Calculated properties

Task: estimate the r2SCAN result for monoclinic K₂CeCuAgS₄ (Cm).
Answer: enthalpy of mixing ΔH_mix from the C2/m end members K₂CeCu₂S₄ and K₂CeAg₂S₄ 13.35 meV/atom